## gas-phase unimolecular decomposition of the TeCl(SH) cation to Te(SH) + Cl⁺
ωB97M-V//ωB97X-D3(BJ) results
remark: not checked against measurements
E_diss at 0 K: 6.96 eV

## gas-phase dissociation Ti(vinyl)(OMe)3⁻ → Ti(OMe)3⁻ + C2H3
ωB97M-V//ωB97X-D3(BJ) results
remark: not checked against measurements
E_diss at 0 K: 3.26 eV

## gas-phase reaction AsO2F⁻ → AsOF⁻ + O
ωB97M-V//ωB97X-D3(BJ) results
remark: not checked against measurements
E_diss at 0 K: 4.18 eV

## gas-phase dissociation MoCl5(SMe2)⁻ → MoCl5⁻ + Me2S
ωB97M-V//ωB97X-D3(BJ) results
remark: not checked against measurements; far from the other functionals
E_diss at 0 K: 0.57 eV

## gas-phase dissociation Si(vinyl)F2⁺ → Si(vinyl)F + F⁺
ωB97M-V//ωB97X-D3(BJ) results
remark: not checked against measurements
E_diss at 0 K: 14.98 eV

## the gas-phase dissociation Ga(NCO)3⁺ → Ga(NCO)2 + NCO⁺
ωB97M-V//ωB97X-D3(BJ) results
remark: not checked against measurements
E_diss at 0 K: 5.05 eV

## gas-phase dissociation dmamp⁻ → (CH3)2NCH2C(CH3)2 + O⁻, parent molecule: 1-dimethylamino-2-methyl-2-propoxyl radical
ωB97M-V//ωB97X-D3(BJ) results
remark: not checked against measurements
E_diss at 0 K: 4.43 eV

## gas-phase dissociation MoO2Cl(OtBu)⁻ → MoOCl(OtBu) + O⁻
ωB97M-V//ωB97X-D3(BJ) results
remark: not checked against measurements
E_diss at 0 K: 6.63 eV

## NH2⁺ formation by elimination of neutral AlH2 from gas-phase AlH2(NH2)⁺
ωB97M-V//ωB97X-D3(BJ) results
remark: not checked against measurements
E_diss at 0 K: 6.35 eV

## gas-phase unimolecular decomposition of the WF6 cation to WF5 + F⁺
ωB97M-V//ωB97X-D3(BJ) results
remark: not checked against measurements
E_diss at 0 K: 8.55 eV

## dissociation of Zn(NH2)⁺ into Zn⁺ and NH2 in the gas phase
ωB97M-V//ωB97X-D3(BJ) results
remark: not checked against measurements
E_diss at 0 K: 2.47 eV

## the gas-phase dissociation AlMe2I⁺ → AlMeI + CH3⁺
ωB97M-V//ωB97X-D3(BJ) results
remark: not checked against measurements
E_diss at 0 K: 4.32 eV